{"formula": "Hf3NbRu2", "sg": "I-4m2", "xc": "DFT-LDA", "remark": "doubtful: it includes the strain energy of another functional's geometry", "ΔH_mix relative to Hf2Ru (P4/mmm) and Nb2Ru (P4/mmm) [meV per atom]": 3.976}
{"formula": "tetragonal HfNb3Ru2", "sg": "P4/mmm, #123", "xc": "DFT-LDA", "remark": "doubtful: it includes the strain energy of another functional's geometry", "ΔH_mix relative to Hf2Ru (P4/mmm) and Nb2Ru (P4/mmm) [meV per atom]": 105.0}